First-principles data

ZnGeO3 (Pnma) | r²SCAN | E(VB) − E(VB−1): 0.00 eV
RbPbPO4 (P21/m) | r²SCAN | E(VB) − E(VB−1): 0.00 eV
monoclinic Cl8HfSr2 (C2/m) | r2SCAN+rVV10 | E(VB) − E(VB−1): 0.08 eV
orthorhombic Ba4S5Sr (Immm) | r2SCAN+rVV10 | E(VB) − E(VB−1): 0.00 eV
monoclinic Ac2InNaTe4 (P2/m) | r2SCAN+rVV10 | E(VB) − E(VB−1): 1.35 eV
rhombohedral GaC3NH12 (R3m) | r2SCAN+rVV10 | E(VB) − E(VB−1): 0.00 eV
Cs3KIn2Cl6 (C2/m) | r2SCAN+rVV10 | E(VB) − E(VB−1): 0.14 eV
rhombohedral AcCs2IO6 (R-3m) | r²SCAN | E(VB) − E(VB−1): 0.33 eV
trigonal Br6MgRbY (P-31c) | r2SCAN+rVV10 | E(VB) − E(VB−1): 0.00 eV
rhombohedral C15H21Br3 (R3) | r2SCAN+rVV10 | E(VB) − E(VB−1): 0.01 eV
monoclinic C13H9N3O2 (P2_1) | r2SCAN+rVV10 | E(VB) − E(VB−1): 0.38 eV
orthorhombic AlC3Sc3 (Pnma) | r²SCAN | E(VB) − E(VB−1): 0.00 eV
orthorhombic CuHfInS4 (Imma) | r²SCAN | E(VB) − E(VB−1): 0.00 eV
monoclinic BaNiO8P2 (C2/m) | r2SCAN+U | E(VB) − E(VB−1): 0.01 eV
C7H18N2 (Cmc21) | r2SCAN+rVV10 | E(VB) − E(VB−1): 0.05 eV
orthorhombic Fr2P2Si (Ibam) | r2SCAN+rVV10 | E(VB) − E(VB−1): 0.73 eV
monoclinic Au2BaGeS2Se2 (C2) | r2SCAN+rVV10 | E(VB) − E(VB−1): 1.13 eV
rhombohedral SnS2 (stannic sulfide) (R-3m) | r2SCAN+rVV10 | E(VB) − E(VB−1): 0.19 eV
C13H10O3S4 (P-1) | r2SCAN+rVV10 | E(VB) − E(VB−1): 0.31 eV
Na2NiH4 (I4/mmm) | r²SCAN | E(VB) − E(VB−1): 0.33 eV
half-Heusler PdSnTi | r²SCAN | E(VB) − E(VB−1): 0.00 eV
triclinic C14H13Cl2NO3 (P-1) | r2SCAN+rVV10 | E(VB) − E(VB−1): 0.16 eV
TlThF5 (P21/c) | r²SCAN | E(VB) − E(VB−1): 0.00 eV
trigonal BiCl6KSr (P-31c) | r2SCAN+rVV10 | E(VB) − E(VB−1): 0.00 eV
GeSeBr2 (Pnna) | r2SCAN+rVV10 | E(VB) − E(VB−1): 0.00 eV
triclinic KLi4NbO5 (P-1) | r²SCAN | E(VB) − E(VB−1): 0.03 eV
monoclinic Br2HgI2In4 (C2/m) | r2SCAN+rVV10 | E(VB) − E(VB−1): 1.12 eV
MgNbRuGa (F-43m) | r²SCAN | E(VB) − E(VB−1): 0.00 eV
MgSeF6 (P21/c) | r²SCAN | E(VB) − E(VB−1): 0.00 eV
NdCdPO (R-3m) | r²SCAN | E(VB) − E(VB−1): 0.00 eV
monoclinic Br8Ca3Rb2 (C2/m) | r2SCAN+rVV10 | E(VB) − E(VB−1): 0.00 eV
trigonal Cs3Np2O9Tl (P-3m1) | r²SCAN | E(VB) − E(VB−1): 0.40 eV